DFT results

compound; space group; case; method; result
(20-1)-oriented Co4 Mn1 S8 surface; C2/m; -; r2SCAN meta-GGA; surface energy per unit area 0.51 J m⁻²
Hf2 Si4 Ti3; P21/c; -; r2SCAN meta-GGA; K0 158 GPa
Fe1 Ir1 Sb2 Ti2; R3m; -; r2SCAN meta-GGA; "G-modulus 64 GPa; Young's modulus of elasticity 165 GPa"
(11-26)-oriented C1 O1 Zr6 surface; R32; -; r2SCAN meta-GGA; surface energy per unit area 1.84 J m⁻²
Au3 Nb1; Pmmn; -; r2SCAN meta-GGA; formation energy from the elements -0.08 eV atom⁻¹
Ba1 Mg24 S32 Zn7; P-43m; -; r2SCANh; V/N 22.4 A^3/atom
(112)-oriented N2 Zr5 surface; C2/c; -; r2SCAN meta-GGA; E_vac − EF 3.75 eV
CsMgI3; P63/mmc; -; r2SCAN+rVV10; "D_calc 4.46 g/cm3; decomposition energy ΔEd (compound minus competing phases) -17 meV per atom; E_coh per atom 2.87 eV atom⁻¹"
In6 Sr1; P4/nbm; -; r2SCAN+rVV10; formation energy from the elements -0.29 eV atom⁻¹
Ga4 Li1 Ni3; Im-3m; -; r2SCAN meta-GGA; formation energy from the elements -0.32 eV atom⁻¹
Te8 Tm5; C2/m; -; r2SCAN+rVV10; formation energy from the elements -1.50 eV atom⁻¹
(001)-oriented Zn2 Zr13 surface; P-1; -; r2SCAN meta-GGA; E_vac − EF 3.64 eV
Hf2 N1; Pnnm; spin polarisation off; r2SCAN meta-GGA; V/N 15.3 A^3/atom
Rb2Ag2HfS4; C222; -; r2SCAN+rVV10; V/N 26.8 A^3/atom
La1 Pt1 Sr2; P4/nmm; species: H2 O2; r2SCAN meta-GGA; "exothermicity of the H2 uptake reaction 2.03 eV per molecule; gravimetric H2 uptake in the first step 0.04 %; exothermicity of the O2 uptake reaction 12.02 eV per molecule; gravimetric O2 uptake in the first step 0.6 %"
In2 S5; C2/m; -; r2SCAN+rVV10; V/N 23.1 A^3/atom
AuGeTe; Pmn21; -; r2SCAN meta-GGA; "G-modulus 12 GPa; Young's modulus of elasticity 32 GPa"
Ca1 Hf15 O31; P1; -; HSE06 hybrid DFT; computed E_gap 4.67 eV
Cd1 Cu2 Ge1 Se1 Te3; Cm; Ti_Cu; the study of a defect (r2SCAN+rVV10, against HSE06's band edges); ΔHf of the defect at EF = E_VBM + Eg/2 in its most favorable growth limit 2.30 eV
TiV3C2; Cm; no spin; r2SCAN meta-GGA; formation energy from the elements -0.57 eV atom⁻¹
wurtzite InP; -; Cu_i; r2SCAN+rVV10; "V(host + one Cu atom) − V(host) 13.7 Å^3; Cu-induced change in net cell magnetic moment (one atom added) 0.00 Bohr magnetons"
(103)-oriented Bi4 La5 Se1 surface; Immm; -; r2SCAN+rVV10; E_vac − EF 3.35 eV
TbCo2Ni3; Cmmm; -; r2SCAN meta-GGA; "D_calc 9.24 g/cm3; decomposition energy ΔEd (compound minus competing phases) 27 meV per atom; electronic density of states at the Fermi level N(EF) 0.53 per eV per atom"
O7 Si2 Y2; P21/m; Co_i; r2SCAN, against HSE06's band edges; "donor CTL below the CB minimum 2.03 eV; acceptor ionization energy ΔEA from the valence band edge 5.72 eV; deepest defect level measured from the nearest band edge 3.11 eV"
O16 S15 Se1 Zn32; I-4; -; r2SCANh; "computed Eg (with SOC) 2.37 eV; D_calc 4.95 g/cm3; decomposition energy ΔEd (compound minus competing phases) 73 meV per atom"
(111)-oriented Cs3 Ge1 Te3 surface; C2/c; -; r2SCAN+rVV10; surface energy per unit area 0.27 J m⁻²
As2 Ca1 Ga2 O7; R32; -; HSE06 hybrid DFT; "computed smallest direct gap 5.44 eV; computed Eg (with SOC) 5.28 eV"
Cd1 Ga1 Rh2; P4/mmm; -; r2SCAN meta-GGA; magnetic moment per atom 0.00 μB per atom
Ti4Hg2N; Fd-3m; (311) surface; r2SCAN+rVV10; surface energy per unit area 1.71 J m⁻²
C4 Hf1 Nb5; C2/m; compare: mixture; PBEsol against the same mixture relaxed again; E(compound) − E(competing-phase mixture) in PBEsol 60 meV per atom
Cu1 Nb1 Ti1; P4/nmm; -; r2SCAN meta-GGA; "D_calc 7.33 g/cm3; decomposition energy ΔEd (compound minus competing phases) 21 meV per atom; E_coh per atom 5.08 eV atom⁻¹; electronic density of states at the Fermi level N(EF) 0.88 per eV per atom"
ScMoSi; Pnma; (210) surface; r2SCAN meta-GGA; surface energy per unit area 1.99 J m⁻²